Calculated properties

* cubic BN, B on the N site, charge 0, spin 1, about Cs symmetry, nucleus: B with 3 N at 1.53 to 1.57 Å and 1 B at 1.66 Å, 1.66 Å from the atom with the most spin: HSE (remark: the ground state is unsure; in a test radical the isotropic part was over 25% off the all-electron value) boron-11 hyperfine tensor eigenvalue closest to zero 20.3 MHz, intermediate-magnitude principal value of the ¹¹B hyperfine tensor 20.5 MHz, ¹¹B principal hyperfine component Azz (largest in magnitude) 46.0 MHz, core-polarization contribution to the ¹¹B isotropic hyperfine coupling constant -7.52 MHz
* reaction Ni(CH2CHCH2)(Cp)* → Ni(CH2CHCH2)* + (Cp)* on Ni/Si-terminated NiSi(111) precovered with 3.5 CH3 per nm², A = 1.16 nm²: RPBE//rev-vdW-DF2 (remark: the barrier may be far too high, as the path may not begin at the reactant's lowest pose; the layer rearranges into a higher form than its reference, and a lower one may exist) ETS relative to the gas-phase reactant 1.67 eV